Formula, Case, Theory, Remark, Result
"H-precovered Si(001)-(2×1), reaction site excepted, with one Ge atom as the nearest non-bonded top-layer neighbour of like type", "reaction SiHCl3(g) → SiHCl2* + Cl* (dissociative adsorption) at the two atoms of one dimer (bare Si and bare Si), surface cell area 2.36 nm²", HSE06-D3(BJ)//r2SCAN+rVV10 with a ωB97M-V cluster correction, r2SCAN+rVV10 missed its lab check on barriers, "activation energy from the adsorbed state 0.21 eV; energy of the transition state above the separated reactants -0.29 eV; reverse activation energy 2.25 eV; energetic span δE, max(Ej − Ei) with state j after state i 0.21 eV"
"Si(100)-(2×1), with one H on each dimer atom", "reaction Si-H* + Si2Cl6 → Si-Cl* + SiH(SiCl3)Cl2, 1.18 nm² cell", optB88-vdW//r2SCAN+rVV10, r2SCAN+rVV10 missed its lab check on barriers, activation barrier from the adsorbed state 1.40 eV; saddle-point energy relative to the isolated reactants 0.75 eV